Q: What does HISS give for MgPd2In (space group Fm-3m, no. 225) (remark: without LO-TO splitting)?
A: The highest Γ-point phonon frequency is 245 cm⁻¹.

Task: estimate the SevenNet-0 (machine-learned potential) result for La2Co3AgSi4 (space group C222) (remark: doubtful: the cell and its end members may not have kept one structure).
Answer: ΔE_mix vs. I4/mmm LaAg2Si2 and I4/mmm LaCo2Si2 71.97 meV per atom

Q: What does hybrid DFT (HSE06) give for Mg2HfTiN4 (space group P2/m, no. 10)?
A: The average nearest-neighbor distance around Mg (CN = 6) is 2.240 angstrom.

Q: What does AM05 give for α-Ti (space group P63/mmc, no. 194) (-1.2% biaxial strain in the (10-10) plane) (remark: without LO-TO splitting)?
A: The highest Γ-point phonon frequency is 212 cm⁻¹.

Task: estimate the SCAN result for LaTiSiGe2 (space group I-4m2) (on the lattice of LaTiAlGe2).
Answer: mean density of states in a window of roughly ±0.2 eV centred on E_F 0.904 states/eV per atom

Task: estimate the CHGNet 0.3.0 (machine-learned potential) result for MgZr2Rh (space group P4mm) (at 6 GPa) (remark: without LO-TO splitting).
Answer: highest Γ-point phonon frequency 249 cm⁻¹

Q: What does HSE12 give for α-PbO2?
A: The calculated band gap is 0.48 eV.
Experiment gives PbO2 (β, P42/mnm) an optical gap of 1.7 eV.

Task: estimate the PBEsol+DMFT result for CaCoSn (space group P4/nmm, no. 129).
Answer: long-time d-shell moment in the paramagnet (maximum over sites) 0.667 μ_B, maximum instantaneous local moment of a d shell 1.512 μ_B and quasiparticle mass renormalization 2.136

Task: estimate the rVV10 result for BiRhCl6 (space group C2, no. 5).
Answer: electron band mass 1.45 m0

Q: What does hybrid DFT (HSE06) give for ZnCdSn2Sb4 (space group I-4, no. 82) (remark: doubtful: the gap is so narrow that the bands may be inverted)?
A: The electron band mass is 0.02 m0.

Task: estimate the hybrid DFT (HSE06) result for Hg4Mg2SeTe5 (space group Cm, no. 8).
Answer: ΔE_f -0.55 eV per atom

Q: What does Stillinger-Weber (force field) give for Zn5S2SeTe2 (space group Cm) (+2% biaxial strain in the (001) plane) (remark: without LO-TO splitting)?
A: The highest Γ-point phonon frequency is 422 cm⁻¹.